Simulation summary

| Formula | Case | Method | Remark | Result |
|---|---|---|---|---|
| polar orthorhombic (Pca21) ZrO2 with La on 6.25% of the cation sites, Sc on 6.25% of the cation sites and compensating vacancies on 3.12% of the O sites | stress-free, one quasi-random Zr28La2Sc2O62 cell | DFT (PBEsol) | not checked against measurements; a more distorted form of the stress-free polar phase is lower | calculated Eg (counting any defect levels) 3.40 eV |
| monoclinic (P21/c) ZrO2 with Al on 12.5% of the cation sites and compensating vacancies on 3.12% of the O sites, with the dopants filling adjacent cation planes in turn, normal to the polar phase's b axis | stress-free, Zr28Al4O62 cell | HSE06 on r2SCAN+rVV10 geometries | not checked against measurements; the monoclinic phase is strongly distorted | calculated Eg (counting any defect levels) 5.38 eV |
| an NbOI2-type monolayer of HfOBr2 | relaxed from a polar start | HSE06 on r2SCAN+rVV10 geometries | not checked against measurements; it has no polar well; another form is lower than the polar one | calculated Eg 3.61 eV |
| wurtzite-type Zn0.67Mg0.33O containing Y at 12.5% of cation sites and charge-balancing cation vacancies at 6.25% of cation sites | stress-free, one quasi-random Zn23Mg16Y6O48 cell | DFT-LDA | the same calculation in HSE06 missed its lab check | calculated Eg (counting any defect levels) 1.88 eV |
| antipolar orthorhombic (Pbca) ZrO2 with Ca on 6.25% of the cation sites and Mo on 6.25% of the cation sites | stress-free, one quasi-random Zr28Ca2Mo2O64 cell | r2SCAN+rVV10 | not checked against measurements | calculated Eg (counting any defect levels) 2.25 eV |
| (Mg, Hf)-codoped w-GaN with Mg on 8.33% and Hf on 8.33% of cation sites | (0001) film at -2% biaxial strain, one quasi-random Ga40Mg4Hf4N48 cell, uniform polarization reversal through the layered hexagonal structure | HSE06 on r2SCAN+rVV10 geometries | - | calculated Eg (at the transition state) 2.99 eV |
| single PtS2 sheet placed on a single polar sheet of CuGaP2Se6 | √3×√3 on 1×1 cells, rotated by 30°, the polar layer strained to fit, the polar layer's dipole away from PtS2, which lies on its side without the Cu | HSE06 on r2SCAN+rVV10 geometries | not checked against measurements; the polarity is only the starting one, as the polar layer doesn't keep both | calculated Eg 1.40 eV |
| rock salt Al0.67Sc0.33N with P on 2.08% of the anion sites | stress-free, one quasi-random Al32Sc16PN47 cell | r2SCAN+rVV10 | the same calculation in HSE06 missed its lab check | calculated Eg (counting any defect levels) 1.61 eV |
| P21/c Hf0.25Zr0.75O2 with 6.25% of the cations replaced by Sc, charge-balanced by O vacancies at 1.56% site concentration | stress-free, one quasi-random Zr23Hf7Sc2O63 cell | HSE06 on r2SCAN+rVV10 geometries | not checked against measurements | calculated Eg (counting any defect levels) 5.08 eV |
| TiO2 (anatase, 16 f.u.) with Ti partially replaced by 2 In and 1 Mo | lowest arrangement found, stress-free, space group C2 | DD-PBE0 on r2SCAN+rVV10 geometries | not checked against measurements | calculated Eg 3.55 eV |
| Be-doped rock-salt SrO (1 Be replacing Sr in 16 formula units) | stress-free, space group R3m | r2SCAN+rVV10 | not checked against measurements | calculated Eg 3.87 eV |
| (Na, Ga) co-doped layered hexagonal ZnO with 4.17% Na and 4.17% Ga on the cation sites, layers held flat | stress-free, one quasi-random Zn44Na2Ga2O48 cell | HSE06 on r2SCAN+rVV10 geometries | this method missed its lab check | calculated Eg (counting any defect levels) 2.59 eV |
| cubic rocksalt (B1) ZnO with lithium and indium substituting 25% and 25% of the cations, respectively | stress-free, one quasi-random Zn24Li12In12O48 cell | DFT-LDA | the same calculation in HSE06 missed its lab check | calculated Eg (counting any defect levels) 1.38 eV |
| polar o-Hf0.5Zr0.5O2 with 6.25% of the cations replaced by Gd and 1.56% of the O sites left vacant as compensation | (001) film at +2% biaxial strain, one quasi-random Hf15Zr15Gd2O63 cell, uniform polarization reversal with oxygen crossing the cation planes, through Pbcm | HSE06 on r2SCAN+rVV10 geometries | 4f levels left out | calculated Eg (at the transition state) 4.71 eV |
| wurtzite Al0.75Sc0.25N with Si on 4.17% of the cation sites and C on 4.17% of the anion sites | stress-free, one quasi-random Al34Sc12Si2C2N46 cell, lowest unconstrained path found for polarization reversal in 48 formula units | HSE06 on r2SCAN+rVV10 geometries | - | calculated Eg (at the transition state) 3.93 eV |
| perovskite (BaTiO3)_8 containing 4 Ba-site Na and 4 Ti-site Ta | one quasi-random cell, stress-free, space group Cc | DD-PBE0 on r2SCAN+rVV10 geometries | not checked against measurements | calculated Eg 3.63 eV |
| monolayer boron phosphide on a polar monolayer of CuInP2Se6 | 2×2 on 1×1 cells, the polar layer strained to fit, the polar layer's dipole towards boron phosphide, which lies on its side with the Cu | HSE06 on r2SCAN+rVV10 geometries | not checked against measurements | calculated Eg 1.30 eV |
| polar orthorhombic (Pca21) HfO2 with Y on 6.25% of the cation sites and Ta on 6.25% of the cation sites | (001) film at +2% biaxial strain, one quasi-random Hf28Y2Ta2O64 cell, lowest unconstrained path found for polarization reversal in 32 formula units | HSE06 on r2SCAN+rVV10 geometries | - | calculated Eg (at the transition state) 5.50 eV |
| Y-doped layered hexagonal Al0.67Sc0.33N (16.7% of cation sites, layers held flat) | clamped to the wurtzite phase's (0001) plane at +1% biaxial strain, one quasi-random Al24Sc16Y8N48 cell | r2SCAN+rVV10 | the same calculation in HSE06 missed its lab check | calculated Eg (counting any defect levels) 1.34 eV |
| antipolar orthorhombic (Pbca) HfO2 doped with 12.5 cat.% Y, charge-compensated by oxygen vacancies on 3.12% of the O sites | clamped to the polar phase's (001) plane at -2% biaxial strain, in its own lowest orientation, one quasi-random Hf28Y4O62 cell | HSE06 on r2SCAN+rVV10 geometries | not checked against measurements | calculated Eg (counting any defect levels) 5.51 eV |
| orthorhombic Hf0.5Zr0.5O2 (Pbcn, nonpolar) doped with 3.12 cation% Sc and 1.56 anion% H | stress-free, one quasi-random Zr16Hf15ScO63H cell | HSE06 on r2SCAN+rVV10 geometries | not checked against measurements | calculated Eg (counting any defect levels) 6.04 eV |
| polar o-HfO2 with 6.25% of the cations replaced by La and 1.56% of the O sites left vacant as compensation | clamped to the polar phase's (111) plane at -2% biaxial strain, in its own lowest orientation, one quasi-random Hf30La2O63 cell | DFT (PBEsol) | not checked against measurements | calculated Eg (counting any defect levels) 3.71 eV |
| rock salt AlN with Be on 16.7% of the cation sites and Zr on 16.7% of the cation sites | stress-free, one quasi-random Al32Be8Zr8N48 cell | HSE06 on r2SCAN+rVV10 geometries | this method missed its lab check | calculated Eg (counting any defect levels) 2.89 eV |
| Ca/W co-substituted HfO2 (monoclinic, P21/c) with cation fractions of 6.25% and 6.25%, respectively | stress-free, one quasi-random Hf28Ca2W2O64 cell | HSE06 hybrid DFT | not checked against measurements | calculated Eg (counting any defect levels) 3.93 eV |
| tetragonal (P42/nmc) HfO2 with Al on 3.12% of the cation sites, Y on 3.12% of the cation sites and compensating vacancies on 1.56% of the O sites | stress-free, one quasi-random Hf30AlYO63 cell | r2SCAN meta-GGA | not checked against measurements; the tetragonal cell is distorted, and is tetragonal only on average | calculated Eg (counting any defect levels) 4.95 eV |
| wurtzite GaN doped with 33.3% Lu on the cation sites | (0001) film at -3% biaxial strain, one quasi-random Ga32Lu16N48 cell, lowest unconstrained path found for polarization reversal in 48 formula units | HSE06 on r2SCAN+rVV10 geometries | - | calculated Eg (at the transition state) 3.16 eV |
| a parallel bilayer of CdI2-type CaCl2 in AbC BcA stacking | sites lettered from the bottom, anions in capitals | rev-vdW-DF2 with spin-orbit coupling | not checked against measurements | calculated Eg 5.42 eV |
| polar orthorhombic (Pca21) HfO2 with Gd on 6.25% of the cation sites and compensating vacancies on 1.56% of the O sites | (001) film at +2% biaxial strain, one quasi-random Hf30Gd2O63 cell, lowest unconstrained path found for polarization reversal in 32 formula units | HSE06 on r2SCAN+rVV10 geometries | 4f levels left out | calculated Eg (at the transition state) 5.10 eV |
| (Sr, Sn)-codoped w-AlN with Sr on 12.5% and Sn on 12.5% of cation sites | stress-free, one quasi-random Al36Sr6Sn6N48 cell, lowest unconstrained path found for polarization reversal in 48 formula units | HSE06 on r2SCAN+rVV10 geometries | - | calculated Eg (at the transition state) 2.05 eV |
| single PtSe2 sheet placed on a single polar sheet of CuBiP2Se6 | √3×√3 on 1×1 cells, rotated by 30°, the polar layer strained to fit, the polar layer's dipole towards PtSe2, which lies on its side with the Cu | r2SCAN+rVV10 | not checked against measurements | calculated Eg 1.31 eV |
| polar o-HfO2 co-doped on the cation sublattice with Al (12.5%) and Mo (6.25%) | stress-free, one quasi-random Hf26Al4Mo2O64 cell, uniform polarization reversal through the tetragonal structure | HSE06 on r2SCAN+rVV10 geometries | the tetragonal structure is distorted | calculated Eg (at the transition state) 3.30 eV |
| flat-constrained layered hexagonal Zn0.67Mg0.33O with 8.33% Se substitution on the anion sublattice | stress-free, one quasi-random Zn32Mg16O44Se4 cell | r2SCAN meta-GGA | the same calculation in HSE06 missed its lab check | calculated Eg (counting any defect levels) 1.76 eV |